DFT results

* perovskite polymorph of KNbO3, Amm2 phase, (001) film biaxially strained by +1%, pseudocubic setting with a ≤ b: DFT-LDA (remark: not checked against measurements) lattice constant a 4.004 angstrom, unit cell parameter b 4.004 angstrom, c lattice parameter 3.927 angstrom, V/Z 62.96 Å^3, average cation–anion–cation bond angle between linked octahedra 172.5 deg